DFT results

According to r²SCAN+rVV10, the intralayer S interstitial in freestanding monolayer 2H-MoS2 under 4% biaxial tensile strain (remark: the same atoms are lower as another defect; not checked against measurements) has a binding energy of the free neutral atom to the sheet (positive if bound) of -1.28 eV.
At the r²SCAN+rVV10 level, Ta adatom on a freestanding 2H-WSe2 monolayer (remark: the same atoms are lower as another defect; not checked against measurements) shows a binding energy of the free neutral atom to the sheet (positive if bound) of 2.68 eV.
At the hybrid DFT (HSE06) level, an adatom of Se on free-standing monolayer 2H-WS2 (remark: not checked against measurements) shows a binding energy of the free neutral atom to the sheet (positive if bound) of 0.98 eV.